First-principles data

| crystal | space group | case | method | E_vac − E_F [eV] |
|---|---|---|---|---|
| ZrAu | Cmcm | (101) surface | r2SCAN+rVV10 | 4.2 |